Computed values

(Li, V)-codoped w-AlN with Li on 4.17% and V on 4.17% of cation sites (stress-free, one quasi-random Al44Li2V2N48 cell) was studied in r²SCAN+rVV10, where its crystal volume per cation-sublattice site equals 20.87 Å3, its c/a ratio equals 1.595 and its average internal parameter u equals 0.3826.
the gas-phase reaction CH3CH(CH3)OH → CH3CHCH2 + H2O was studied in RPBE//PBE0-D3(BJ) (remark: not checked against measurements), where its molar enthalpy of reaction at 298 K equals 30.7 kJ/mol.
Within RPBE//rev-vdW-DF2, the reaction Nb(CH3)3Cl2* → Nb(CH3)3Cl* + Cl* on Si-terminated NbSi2(10-12) (remark: the barrier may be too low, as DFT didn't follow the whole path) is found to have an E_a,app (from the gas-phase reactant) of 0.60 eV.
Within GGA-PBEsol, diffusion of Ge along the fcc Au Σ5 (310)[001] symmetric tilt GB (remark: the same calculation in r2SCAN missed its lab check; may depend on the cell's width) is found to have a germanium interstitial or interstitialcy migration barrier in the [001] direction of 0.40 eV and a germanium interstitial or interstitialcy migration barrier in the [1-30] direction of 0.70 eV.